First-principles data

polar Pca2₁ Hf<sub>0.5</sub>Zr<sub>0.5</sub>O<sub>2</sub> with cation-site La and anion-site H fractions of 3.12% and 1.56% respectively, fully relaxed, single Zr<sub>16</sub>Hf<sub>15</sub>LaO<sub>63</sub>H SQS
functional: r²SCAN+rVV10
mean Z* of La: 4.18 e
mean Z* of Hf: 5.24 e
mean Z* of Zr: 5.31 e
mean Z* of O: -2.65 e
mean Z* of H: -0.94 e

P21/c Hf<sub>0.5</sub>Zr<sub>0.5</sub>O<sub>2</sub> with 9.38% of the cations replaced by La and 9.38% by V, fully relaxed, single Hf<sub>13</sub>Zr<sub>13</sub>La<sub>3</sub>V<sub>3</sub>O<sub>64</sub> SQS
functional: r²SCAN+rVV10
mean Z* of La: 4.31 e
mean Z* of Hf: 5.27 e
mean Z* of Zr: 5.36 e
mean Z* of V: 5.49 e
mean Z* of O: -2.62 e